Simulation summary

| Crystal | Symmetry | Case | Method | Largest local magnetic moment (spin contribution) [μB] | Maximum absolute site-resolved orbital moment m_orb [μB] |
|---|---|---|---|---|---|
| trigonal cesium hexachloroplutonate(IV) | P-3m1, No. 164 | +2.4% (11-20) biaxial strain | PBEsol+U+SOC | 3.896 | 3.765 |